Calculated properties

compound & symmetry & method & remark & ΔEf [eV per atom] \\
\hline
MgSc2Si2 & P4mm, no. 99 & MS2 & doubtful: it includes the strain energy of another functional's geometry & 0.00 \\
MoS8SnW2 & P-6m2, no. 187 & r2SCAN+rVV10 & doubtful: it includes the strain energy of another functional's geometry & -0.73 \\
Rh3Pb2S2 & R-3m & MACE-MPA-0 (machine-learned potential) & - & -0.39 \\
C2GeSn3 & P3m1, no. 156 & DFT (PBEsol) & - & 0.66 \\